At the DFT (PBEsol) level, the band of the O-H stretch of hydrogen-bonded OH bonded to Si (the 3rd highest in wavenumber of 3 such; one mode per cell) at the reacting site before the step O-H* + HfCl4 → O-HfCl3* + HCl on amorphous SiO2 with 4.1 OH per nm² (1.5 nm² cell) (remark: one small patch, and a learned potential made the glass) shows an average length of the stretching bonds of 0.993 angstrom.

At the rev-vdW-DF2 level, the band of the Mo-N stretch of N bonded to Mo and Si (mixed with the twist of NH2 bonded to two Si; Si-N stretch of N bonded to Mo and Si; one mode per cell) at the reacting site before the step N-MoF5* + NH3 → N-MoF4(NH2)* + HF (earlier: MoF6 binds at N-H and loses F as HF; one surface proton had also moved) on β-Si<sub>3</sub>N<sub>4</sub>(0001) covered with NH<sub>2</sub> (6.0 nm⁻²) and NH (6.0 nm⁻²) (slab model with a cell area of 1.5 nm²) shows an average length of the stretching bonds of 1.783 angstrom.

According to r2SCAN+rVV10, the band of the Si-O stretch of O bonded to Mo and Si (mixed with the Mo-O stretch of O bonded to Mo and Si; bend of OH bonded to Si; one mode per cell) at the reacting site after the step O-H* + MoO2Cl2 → O-MoO2Cl* + HCl on (OH + H)/Si(100)-(2×1) with one pair on every dimer and all pairs oriented alike along the row (slab model with a cell area of 1.2 nm²) (remark: the product may have lower forms) has an average length of the stretching bonds of 1.683 angstrom, an interatomic force constant along the bond axis, from the Cartesian Hessian of 17.4 eV/Å² and a contribution of the assigned motion to the band of 33 %.